| Compound | Space group | System | Theory | Remark | Result |
|---|---|---|---|---|---|
| Nb4PTe4 | Pbam, no. 55 | - | r²SCAN+rVV10 | - | bulk elastic modulus 28 GPa |
| Cd2Sn3O8 (cadmium tin oxide) | C2/m, no. 12 | (100) facet | r²SCAN | - | surface energy γ 0.62 J m⁻² |
| Li2CaNb4O8 (lithium calcium niobium oxide) | P2/m, no. 10 | (001) facet | r²SCAN | may be polar | surface energy γ 2.08 J m⁻² |
| RaBeSiS4 | I-4, no. 82 | - | r²SCAN | - | cell volume per atom 23.4 Å³/atom |